Simulation summary

diamond-cubic germanium, Fᵢ–Fᵢ, at the measured lattice, charge 0, C2h symmetry by HSE (remark: the cell may be too small) -> d_min(F–Ge) at the defect (64-atom host supercell, 1 k-point) 1.953 Å, length of the F-Ge bond (the defect's 2nd shortest) calculated with one k-point in a cell of 64 lattice sites 1.953 Å